LAK on r2SCAN geometries run on non-crystalline InGaZnO4 formed by cooling at 3 kelvin per picosecond, In atom (neighbours O at 2.07, 2.13, 2.19, 2.22, 2.25 and 2.36 Å; nearest metal Ga at 3.17 Å; 2.63 Å from the defect) at interstitial H (charge +1; as a hydroxyl; nearest metals Zn at 2.4 Å, In at 2.6 Å, In at 2.7 Å, In at 2.8 Å and In at 2.8 Å) (remark: such values missed their lab check, which had only other elements; a learned potential made the glass; the sign means little, as η is near 1) finished: C_Q(¹¹⁵In) = -212 MHz, quadrupole asymmetry parameter η = 0.93